DFT results

Q: What does transition-state theory on HSE06-D3(BJ)//r2SCAN+rVV10 give for MoCl5 adsorbed on a full inhibitor layer of aniline (bound by aniline + OH* → C6H6N* + H2O; 2.7 per nm²), less one molecule per cell, on amorphous MoO3 with 4.1 OH per nm² (a model of molybdenum's native oxide) (1.46 nm² cell, gas at 10 Pa) (remark: not checked against measurements; one patch of a glass that a learned potential made; with estimated vibrations)?
A: The log10 of the equilibrium fractional coverage by the intact molecule, ignoring reactions (400 °C) is -0.5.

Q: What does transition-state theory on optB88-vdW//r2SCAN+rVV10 give for tricarbonyl(2,3-dimethylbutadiene)ruthenium adsorbed on a full inhibitor layer of pyridine (bound by pyridine → pyridine*; 2.5 per nm²), less one molecule per cell, on clean (0001) facet of Ru (1.57 nm² periodic slab model) (remark: not checked against measurements; with estimated vibrations)?
A: The Arrhenius activation energy of molecular desorption (250 °C) is 3.09 eV, the log10 of the rate constant of molecular desorption in s⁻¹ (150 °C) is -17.0, the log10 of the rate constant of molecular desorption in s⁻¹ (250 °C) is -10.0 and the log10 of the rate constant of molecular desorption in s⁻¹ (350 °C) is -5.2.